{"formula": "GaAlSSe2", "sg": "P1", "xc": "PBEsol", "average volume per atom [Å³/atom]": 27.1}
{"formula": "ScSCl", "sg": "Pmmn", "xc": "r2SCAN+D3(BJ)", "bulk modulus [GPa]": 34}
{"formula": "Nb2AsP", "sg": "Cm", "case": "+3% uniaxial strain along [001]", "xc": "r2SCAN", "average volume per atom [Å³/atom]": 16.9}
{"formula": "In5PdY3", "sg": "P-62m", "xc": "AM05", "theoretical E_gap [eV]": 0.00}
{"formula": "Pt2Sn3S10", "sg": "P-3m1", "xc": "BEEF-vdW", "hole eff. mass (directional harmonic avg.) [m_e]": 1.142}
{"formula": "RhIrMoW", "sg": "Pmmm", "xc": "rev-vdW-DF2", "bulk modulus [GPa]": 320}
{"formula": "AlCu2Rh2Ti3", "sg": "Pmm2", "xc": "r2SCAN", "theoretical E_gap [eV]": 0.00}
{"formula": "ScInS2", "sg": "R3m", "xc": "HSE06", "lattice parameter a [Å]": 3.733, "c-axis length [Å]": 22.62, "crystal density [g/cm3]": 4.085, "⟨d_NN⟩ [Å]": 2.722}
{"formula": "Co3Mn", "sg": "P-6m2", "xc": "PBEsol", "remark": "doubtful", "K_MCA (> 0 for an easy axis) [MJ/m³]": 0.441, "m_L (most magnetic element) [μB]": 0.041, "Poisson's ratio (Voigt–Reuss–Hill average)": 0.263, "longitudinal wave velocity of the polycrystalline aggregate [km/s]": 6.645, "transverse elastic wave velocity in the polycrystal [km/s]": 3.768, "Θ_D (elastic) [K]": 576.8}
{"formula": "Cr2TaZrC4", "sg": "R-3m", "xc": "PBEsol", "ΔH_f [eV per atom]": -0.27}
{"formula": "BiTaLi6O8", "sg": "Fmm2", "case": "-3% uniaxial strain along [010], other dimensions held", "xc": "PBEsol", "remark": "doubtful", "hole eff. mass (directional harmonic avg.) [m_e]": 2.459}
{"formula": "Ga3Nb4", "sg": "P6/mmm", "xc": "r2SCAN", "lattice parameter a [Å]": 5.138, "c-axis length [Å]": 5.019, "crystal density [g/cm3]": 8.404, "⟨d_NN⟩ [Å]": 2.614, "minimum first-shell coordination distance d_min of Ga [Å]": 2.569, "first-shell Ga bond distance (max.) [Å]": 2.915}
{"formula": "Al3In2P5", "sg": "R3m", "xc": "PET-OMat-S (machine-learned potential)", "bulk modulus [GPa]": 72}
{"formula": "Al5RuTi", "sg": "P4/mmm", "case": "-1% biaxial strain in the (001) plane", "xc": "HSE06", "theoretical E_gap [eV]": 0.00}
{"formula": "GaNaO2", "sg": "R-3m", "case": "on the lattice of AgGaO2", "xc": "TASK", "remark": "doubtful", "hole eff. mass (directional harmonic avg.) [m_e]": 1.352}
{"formula": "C3H3BrN2S3", "sg": "P2_1/m", "xc": "LDA", "remark": "doubtful: it includes the strain energy of another functional's geometry", "ΔH_f [eV per atom]": 0.05}